Crystal	System	Functional	Remark	Result
the second transition state in the aqueous cleavage of the Si-O bond of SiF-O at a corner of the cube Si8O12, whose other corners bear H (a cluster model of SiO2) by acid hydrolysis with H3O⁺	3 further explicit waters, etchant at 1 mol/L, associative path; at this point: Si-O breaks and 2 H transfers	ωB97M-V/SMD//B3LYP-D4	-	WBI(Si–O_leaving) 0.34; q_IAO(central Si) 1.95 e; intrinsic atomic orbital (IAO) charge of the departing oxygen -0.85 e
O3 adsorbed on clean tetragonal W2N(001) (β-Mo2N type)	molecularly adsorbed at 0.68 per nm²	r2SCAN+rVV10	this method missed its lab check; the surface is metastable, as it has a lower form; at best metastable, as a reacted form is lower in r2SCAN+rVV10	binding energy to the surface (negative if bound) -5.77 eV
6-atom Mg cluster on bare C54 TiSi2, (001) face	unreacted adsorbed state	r2SCAN+rVV10	this method missed its lab check; a larger cell may hold a lower, longer shape; rests on an intact structure that is metastable against reacting with the surface; the thin slab distorts; the surface is metastable, as it has a lower form	energy change on going from the flat-lying to the heaped or upright form 0.73 eV
hydroxyl-covered (0001) face of alpha-Al2O3 with 15.3 bridged OH groups/nm²	band of the antisymmetric deformation of CH3 bonded to C (mixed with the scissor of CH2 bonded to C and Ru; C-C stretch of C bonded to three C and Ru; 6 modes per cell) at the reacting site after the step Ru(dmbd)(CO)3 → Ru(dmbd)(CO)2* + CO (dmbd = 2,3-dimethylbutadiene), slab model with a cell area of 1.4 nm²	r2SCAN+rVV10	not checked against measurements; the product may have lower forms	IIR per cell (E ⊥ surface) 13 km/mol
gaseous IrCp(C2Me2)(CO)	name: (2-butyne)(carbonyl)(cyclopentadienyl)iridium	binary-encounter-Bethe (BEB) theory on G0W0 levels//ωB97X-D3(BJ)	not checked against measurements	maximum total electron ionization cross section σ_max 33.8 Å²; electron energy at the peak of the ionisation cross section 72 eV
homogeneous gas-phase protolytic reaction between Ir(OH)3F3 and H2O producing Ir(OH)4F2 and HF	-	r2SCAN-D4//ωB97X-D3(BJ)	the same calculation in ωB97M-V missed its lab check on transition metals' reaction enthalpies; strong spin-orbit coupling is left out	enthalpy of reaction at 298 K 4.9 kJ/mol
glassy GeSe	reaction Ge-Ge + HF → Ge-F + H-Ge of one molecule with one Ge-Ge bond, at one 2.59 Å Ge–Ge bond selected for a low-lying TS, attacked centre linked to 2 Se and 1 Ge, leaving centre to 3 Se and 1 Ge with its back bonds at 107°, 116° and 122° to that bond	r2SCAN on r2SCAN+rVV10 geometries	not checked against measurements; a learned potential made the glass	ΔE(free molecule + empty glass → pre-reaction complex) 0.00 eV
amorphous In2O3	O atom (of a hydroxyl; neighbours In at 2.19 Å (which has 5 O), In at 2.31 Å (6 O), In at 2.47 Å (5 O); H at 0.974 Å; 0.97 Å from the defect) at interstitial H (charge +1; as a hydroxyl; nearest metals In at 2.6 Å, In at 2.7 Å, In at 3.1 Å, In at 3.3 Å and In at 3.4 Å)	r2SCAN with half a core hole	such values missed their lab check; a learned potential made the glass; includes a lasting rearrangement of the glass	chemical shift of the O K absorption edge onset vs. the same atom with the defect absent 2.53 eV; O K-edge XAS centroid shift vs. the same atom in the defect-free structure 1.51 eV